DFT results

We ran r2SCAN+D3(BJ)-ATM on Ca2NI (P6_3/mmc) (+1% equibiaxial strain in (10-10)) and found that its strain energy E_s is 1.660 meV atom⁻¹ and its mean in-plane normal stress in the tension-positive convention is 1.165 GPa.

When Mg2Hg3Se3Te2 (R3m) (-1.5% biaxial strain in the (0001) plane) is calculated with DFT-r2SCAN, the strain energy E_s is 3.361 meV atom⁻¹ and the mean in-plane normal stress in the tension-positive convention is -1.180 GPa.

When CuAl (Pm-3m) (+2.4% equibiaxial strain in (001)) is calculated with EAM (force field), the strain energy E_s is 21.65 meV atom⁻¹ and the mean in-plane normal stress in the tension-positive convention is 11.78 GPa.

When CdZn2S3 (I-4m2) (+2.25% (001) biaxial strain, out-of-plane dimension fixed) is calculated with PET-OMAD-S (machine-learned potential), the strain energy E_s is 9.395 meV atom⁻¹ and the mean in-plane normal stress in the tension-positive convention is 3.047 GPa.

When BaZnO2 (barium zincate) (P3_121) (-3% [1-100] uniaxial strain) is calculated with Hartree-Fock, the strain energy E_s is 5.394 meV atom⁻¹ and the uniaxial stress σ (positive in tension) is -3.247 GPa.

When AgCu2SbTe4 (I-42m) (-0.75% equibiaxial strain in (110)) is calculated with MACE-MPA-0 (machine-learned potential), the strain energy E_s is 0.660 meV atom⁻¹ and the mean in-plane normal stress in the tension-positive convention is -0.463 GPa.

When Rb2PdH6 (Fm-3m) (-0.8% uniaxial strain along [110]) is calculated with DFT-r2SCAN, the strain energy E_s is 0.068 meV atom⁻¹ and the uniaxial stress σ (positive in tension) is -0.159 GPa.

When NbVW (P-3m1) (+1.8% shear strain between [0001] and [1-100]) is calculated with SevenNet-0 (machine-learned potential), the strain energy E_s is 0.701 meV atom⁻¹ and the shear stress τ is 0.781 GPa.

We ran vdW-DF2 on Ba3HfZrTiO9 (P3m1) (+2% equibiaxial strain in (0001)) and found that its strain energy E_s is 10.59 meV atom⁻¹ and its mean in-plane normal stress in the tension-positive convention is 5.756 GPa.

We ran DFT-PBEsol on antifluorite magnesium silicide (uniaxial ε_[001] = +2.4%, ε_⊥ = 0) and found that its strain energy E_s is 4.365 meV atom⁻¹ and its uniaxial stress σ (positive in tension) is 2.735 GPa.

We ran DFT (LDA) on LiNbO3-type MgTiO3 (R3c) (+2% uniaxial strain along [11-20]) and found that its strain energy E_s is 3.270 meV atom⁻¹ and its uniaxial stress σ (positive in tension) is 5.301 GPa.

When MgAg2SnS4 (P-42m) (-2% equibiaxial strain in (001)) is calculated with SOGGA, the strain energy E_s is 2.834 meV atom⁻¹ and the mean in-plane normal stress in the tension-positive convention is -0.977 GPa.

We ran PET-OMat-S (machine-learned potential) on V2MoCr (F-43m) (+3% equibiaxial strain in (001)) and found that its strain energy E_s is 24.76 meV atom⁻¹ and its mean in-plane normal stress in the tension-positive convention is 9.678 GPa.

We ran DFT-r2SCAN on 3R-silver aluminum oxide (+0.8% equibiaxial strain in (10-10)) and found that its strain energy E_s is 1.889 meV atom⁻¹ and its mean in-plane normal stress in the tension-positive convention is 3.378 GPa.

We ran r2SCAN+D3(BJ)-ATM on ordered InP0.4As0.4Sb0.2 (Cm) (-0.8% [100] uniaxial strain) and found that its strain energy E_s is 0.526 meV atom⁻¹ and its uniaxial stress σ (positive in tension) is -0.747 GPa.

When fluorite-type strontium chloride (-4.5% (001) biaxial strain, out-of-plane dimension fixed) is calculated with PET-MAD-S 1.6+D3(BJ) (machine-learned potential), the strain energy E_s is 39.79 meV atom⁻¹ and the mean in-plane normal stress in the tension-positive convention is -5.627 GPa.

When palmierite-type Ba3Nb2O8 (R-3m) (-0.8% biaxial strain in the (0001) plane) is calculated with DFT-r2SCAN, the strain energy E_s is 0.707 meV atom⁻¹ and the mean in-plane normal stress in the tension-positive convention is -0.823 GPa.

When SnSi6C (Pm) (-0.75% equibiaxial strain in (100)) is calculated with DFT-HSE06, the strain energy E_s is 1.589 meV atom⁻¹ and the mean in-plane normal stress in the tension-positive convention is -1.871 GPa.

When ordered In0.25Ga0.75Se0.875S0.125 (P3m1) (+1% equibiaxial strain in (0001)) is calculated with r2SCAN+D3(BJ), the strain energy E_s is 1.768 meV atom⁻¹ and the mean in-plane normal stress in the tension-positive convention is 1.098 GPa.

We ran DFT-PBEsol on Ba2BiTaO6 (C2/m) (+3% biaxial strain in the (100) plane) and found that its strain energy E_s is 22.84 meV atom⁻¹ and its mean in-plane normal stress in the tension-positive convention is 7.447 GPa.

When ordered Rb0.75K0.25I (Cmmm) (-1% equibiaxial strain in (001)) is calculated with r2SCAN+D3(BJ)-ATM, the strain energy E_s is 0.673 meV atom⁻¹ and the mean in-plane normal stress in the tension-positive convention is -0.227 GPa.

We ran DFT-r2SCAN on Mg2Cd4TeSSe4 (C2/m) (-2.25% biaxial strain in the (001) plane, other dimensions held) and found that its strain energy E_s is 11.59 meV atom⁻¹ and its mean in-plane normal stress in the tension-positive convention is -3.851 GPa.

When ZrSn2S3Se3 (P3m1) (-1% equibiaxial strain in (0001)) is calculated with r2SCAN+D3(BJ)-ATM, the strain energy E_s is 2.366 meV atom⁻¹ and the mean in-plane normal stress in the tension-positive convention is -1.556 GPa.

When ScAlN2 (P4/mmm) (-1.2% biaxial strain in the (001) plane) is calculated with DFT-r2SCAN, the strain energy E_s is 4.588 meV atom⁻¹ and the mean in-plane normal stress in the tension-positive convention is -5.995 GPa.